Crystal, Symmetry, Case, Method, Remark, Result
clean hexagonal La2O3(0001), -, "Cl atom (bonded to Hf) of intact adsorbed HfCl4, coverage 0.83 × 10¹⁴ cm⁻²", r2SCAN on r2SCAN+rVV10 geometries, "a little less sure, as it converged slowly", "Bader charge of Cl (with the core hole, counting its charge) 0.07 e; adsorbate's gain of Bader electrons with the core hole (which overstates the charge transfer) 0.16"
"bare Si(111), with adatoms and rest atoms (2×2)", -, "Cl atom (bonded to Hf; Cl-Hf 2.37 Å; one of 2 alike) of intact adsorbed HfCl4, coverage 0.65 per nm²", r2SCAN on r2SCAN+rVV10 geometries, "the real surface's full reconstruction is left out; partly dissociated, with a bond stretched by over 18%; at best metastable, as a reacted form is lower", "Bader charge of Cl (ground state) -0.64 e; Bader charge of Cl (with the core hole, counting its charge) 0.04 e; adsorbate's gain of Bader electrons with the core hole (which overstates the charge transfer) 0.26"
hexagonal Ti2AlC, P63/mmc, "chlorine trapped by the titanium vacancy, Cl with 3 Ti neighbors, one Al vacates its site to form the antisite Al_Ti", r²SCAN, -, Bader charge of Cl -0.91 e; Bader volume of Cl 22.2 Å³
(101) surface of α-cristobalite SiO2 with a single-silanol density of 4.9 nm⁻², -, "Cl atom (bonded to Sn; accepting an H bond from O; one of 2 alike) of intact adsorbed SnCl2, coverage 0.61 × 10¹⁴ cm⁻²", r2SCAN on r2SCAN+rVV10 geometries, -, "Bader charge of Cl (ground state) -0.64 e; Bader charge of Cl (with the core hole, counting its charge) 0.07 e; adsorbate's gain of Bader electrons with the core hole (which overstates the charge transfer) 0.09"
monoclinic Ga2O3, -, "pair made of oxygen-site chlorine and gallium-site calcium, charge 0, on the Ga site with 6 O at 1.94 to 2.07 Å and the O site with 3 Ga at 1.84 to 1.94 Å, atom: Cl with 2 Ga at 2.24 to 2.39 Å, 1 Ca at 2.55 Å and 3 O at 2.74 to 2.85 Å, part of the defect", r²SCAN, -, Bader charge of Cl (ground state) -0.66 e
hydroxylated monoclinic ZrO2(001) surface (7.5 bridging OH/nm²), -, "Cl atom (in Cl2HHfO; bonded to Hf; accepting an H bond from O; one of 2 alike) of the adsorbed product of the step O-HfCl3* + H2O → O-HfCl2(OH)* + HCl (earlier: HfCl4 binds at O-H and loses Cl as HCl), coverage 0.93 × 10¹⁴ cm⁻²", r2SCAN on r2SCAN+rVV10 geometries, the product may have lower forms, "Bader charge of Cl (ground state) -0.70 e; Bader charge of Cl (with the core hole, counting its charge) 0.05 e; adsorbate's gain of Bader electrons with the core hole (which overstates the charge transfer) 0.19; range of the initial-state Cl 2p3/2 shifts over the like atoms (highest less lowest) 0.06 eV"
"bare Ge(100), with buckled dimers (p(2×2))", -, "Cl atom (bonded to Ge of the surface; one of 2 alike) of the adsorbed product of the step MoO2Cl* → MoO2* + Cl* (earlier: MoO2Cl2 dissociates at its bond to Cl), coverage 0.78 per nm²", r2SCAN on r2SCAN+rVV10 geometries, the product may have lower forms, "Bader charge of Cl (ground state) -0.55 e; Bader charge of Cl (with the core hole, counting its charge) 0.08 e; adsorbate's gain of Bader electrons with the core hole (which overstates the charge transfer) 0.28; range of the initial-state Cl 2p3/2 shifts over the like atoms (highest less lowest) 0.09 eV"
"Ir(111), with a quarter layer of O in fcc hollows (2×2)", -, "Cl atom (bonded to Si; one of 2 alike) of intact adsorbed SiMeCl3, coverage 0.98 per nm²", r2SCAN on r2SCAN+rVV10 geometries, "at best metastable, as a reacted form is lower; the hole is probably overscreened in this small cell; a charge-transfer final state, so the main line may lie higher", "Bader charge of Cl (with the core hole, counting its charge) -0.07 e; adsorbate's gain of Bader electrons with the core hole (which overstates the charge transfer) 0.45"
additional Cl atom in a-Ru70Ta30, -, "in one cell, at the most stable site, with nearby atoms Ru 2.34, Ru 2.38, Ta 2.46, Ta 2.49, Ru 2.84 Å away", r²SCAN, a learned potential made the glass, Bader charge of Cl -0.71 e; rough partial volume of Cl 17.7 Å³; largest displacement of a host atom (one of Ru) 1.31 Å